{"compound": "TiRu2AgAl2", "space_group": "Cmmm", "method": "HSE06 hybrid DFT", "lowest optical-branch frequency at the BZ center (negative for an imaginary mode) [cm-1]": 128.4}
{"compound": "rhombohedral BaIrZnIn", "space_group": "No. 160", "method": "DFT (PBEsol)", "bulk modulus [GPa]": 58}
{"compound": "rhombohedral Rb₃LuCl₆", "space_group": "No. 148", "method": "r2SCAN+D4", "orientationally averaged electronic relative permittivity εr,∞": 2.377, "static refractive index n(0) averaged over directions": 1.542, "Δn (ne − no)": 0.005}
{"compound": "In2SnF4", "space_group": "I4/mmm", "method": "DFT-LDA", "V/N [Å³ per atom]": 17.2}
{"compound": "monoclinic Mg₃Nb₂O₈", "space_group": "No. 12", "method": "DFT (PBEsol)", "V/N [Å³ per atom]": 11.8}
{"compound": "tetragonal CaIrCoSi₂", "space_group": "No. 119", "method": "vdW-DF2", "bulk modulus [GPa]": 107}
{"compound": "monoclinic Ba₂Y₂O₅", "space_group": "No. 12", "method": "MACE-MPA-0 (machine-learned potential)", "V/N [Å³ per atom]": 18.0}
{"compound": "orthorhombic YNiB₂", "space_group": "No. 38", "method": "r2SCAN meta-GGA", "longest Y–neighbour distance in the first coordination sphere [Å]": 3.139}